First-principles data

crystal & symmetry & method & remark & result \\
\hline
(101) InCu$_2$BSe$_4$ surface & I$\bar{4}$ & r2SCAN & - & surface energy σ 0.31 J m⁻² \\
Sr2HfO4 & Pbam & Boltzmann equation in r²SCAN & - & coherence fraction κ$_{C}$/(κ$_{P}$ + κ$_{C}$) at 300 K from r2SCAN BTE calculations 5.01 %; highest-to-lowest directional ratio of lattice thermal conductivity κ$_{l}$ at 300 K obtained by solving the BTE with r2SCAN force constants 2.01; smallest principal value of the lattice thermal conductivity tensor at 300 K calculated with the r²SCAN functional 5.22 W/mK; mean phonon Γ/ω at 300 K (r2SCAN BTE) 2.69 %; lattice thermal conductivity (κ$_{xx}$ + κ$_{yy}$ + κ$_{zz}$)/3 at 300 K (r2SCAN, BTE) 7.05 W/mK \\
BaBi$_{2}$Zn & I4/mmm, tetragonal & r²SCAN+rVV10, for the best-conducting or the mean polarisation & above a zero of ε1 at 1.55 eV that is too damped to count & lowest plasmon energy for the most conductive or the average polarisation 11.21 eV \\
Cu2ZnSnTe2S2 & C2 & HSE06 & - & calculated min. direct gap 0.84 eV; calculated E$_{g}$^SOC 0.73 eV \\
RhZr & Cmcm, orthorhombic & r2SCAN & - & shear modulus G 55 GPa; modulus of elasticity 150 GPa \\
rock salt baria & - & HSE06 & - & net magnetic moment μ 0.00 Bohr magnetons per atom \\
GeHHf & C2/m, monoclinic & r²SCAN, quasi-harmonic to first order & - & r2SCAN-calculated average linear thermal expansivity at T = 300 K 8.5 ppm/K; average linear thermal expansion coefficient from 300 to 1000 K calculated with r2SCAN 9.5 ppm/K; average Grüneisen parameter at 300 K (r2SCAN) 1.37; thermal pressure coefficient αK_T at 300 K calculated with r²SCAN 2.84 MPa/K \\
GeInSe & R-3m, rhombohedral & r2SCAN & - & D$_{calc}$ 5.23 g/cm3; decomposition energy (negative if stable) 5 meV per atom; energy of cohesion 3.38 eV/atom \\